Simulation summary

Task: estimate the DFT-HSE06 result for the (100) face of F2 O3 Sr2 Ti1 [P4/nmm, No. 129] (film thickness 5.6 Å).
Answer: computed minimum direct band gap 4.755 eV

Task: estimate the r2SCAN+D4 result for the (112̄0) face of Ba1 Cd1 O1 Po1 [P6₃mc, No. 186] (film thickness 8.9 Å).
Answer: computed minimum direct band gap 2.122 eV

Task: estimate the DFT-PBEsol result for Ag2 Ge1 Mg1 Se4 [I4̄, No. 82].
Answer: computed minimum direct band gap 0.410 eV

Q: What does HSE12s give for the (112̄0) face of Fr1 Lu1 Se2 [R3̄m, No. 166] (film thickness 10.3 Å)?
A: The computed minimum direct band gap is 2.521 eV.

Task: estimate the DFT-HSE06 result for the (001) face of Ba1 S3 Te1 [Pnma, No. 62] (film thickness 22.0 Å).
Answer: computed minimum direct band gap 2.912 eV

Task: estimate the DFT-HSE06 result for the (001) face of Rb2 Sn1 Sr1 Te4 [I4̄2m, No. 121] (film thickness 15.9 Å).
Answer: computed minimum direct band gap 1.838 eV

Task: estimate the DFT-PBEsol result for the (110) face of ordered RbMg₀.₅Cd₀.₅F₃ [Fm3̄m, No. 225] (film thickness 11.9 Å).
Answer: computed minimum direct band gap 3.017 eV

Task: estimate the DFT-HSE06 result for the (10-10) surface of BaHfS3 [R-3c] (4.1 Å film).
Answer: computed minimum direct band gap 3.663 eV

Task: estimate the BLYP result for the (010) face of Au2 Cs1 P1 [Cmcm, No. 63] (film thickness 14.4 Å).
Answer: computed minimum direct band gap 1.210 eV

Task: estimate the HSE06+D3(BJ) result for HfSeTe [C2/m].
Answer: computed minimum direct band gap 0.589 eV

Q: What does HISS give for ordered Zr₀.₇₅Ti₀.₂₅Se₂ [R3̄m, No. 166]?
A: The computed minimum direct band gap is 0.939 eV.

Q: What does DFT-HSE06 give for the (001) face of N1 Ta3 Zn2 [P4₁32, No. 213] (film thickness 5.2 Å) (remark: doubtful: the gap is so narrow that the bands may be crossed or inverted)?
A: The computed minimum direct band gap is 0.253 eV.